Q: What does PBEsol give for AgCr<sub>3</sub>Se<sub>8</sub> in No. 12 (spin-polarized, FM)?
A: The density of states within about 0.4 eV of the Fermi energy is 0.418 states/eV per atom, the spin polarization near the Fermi level is 37.82 % and the max. atomic spin moment m<sub>s</sub> is 2.762 Bohr magnetons.

Q: What does PBEsol give for HgSe2SnTe2Zn2 in P1, No. 1?
A: The effective mass of electrons is 0.43 m_0.

Q: What does r2SCAN give for Ga<sub>5</sub>InZn<sub>2</sub>Sr<sub>2</sub> in No. 5?
A: The cell volume per atom is 21.4 Å³ per atom.

Q: What does PET-OMat-S (machine-learned potential) give for V<sub>2</sub>TiCN<sub>2</sub> in No. 139?
A: The formation energy is -1.01 eV atom⁻¹.

Q: What does vdW-DF2 give for InGa<sub>2</sub>NAs<sub>2</sub> in No. 156?
A: The density of states within about 0.4 eV of the Fermi energy is 0.199 states/eV per atom.

Task: estimate the r2SCAN result for BiYLa<sub>2</sub>O<sub>4</sub>Te<sub>2</sub> in No. 38 (under uniaxial strain of -3% in the [010] direction).
Answer: direction-averaged hole mass m<sub>h</sub> (harmonic mean) 0.599 m_0, strain-induced change in total energy 8.401 meV/atom and uniaxial stress σ (positive in tension) -4.184 GPa

Q: What does SevenNet-0 (machine-learned potential) give for Zn2AgS4 in Fd-3m?
A: The softest optical mode frequency at q = 0 (negative if unstable) is 30.91 cm⁻¹.

Q: What does HSE06 give for BiInKH in No. 156?
A: The formation energy is -0.27 eV atom⁻¹.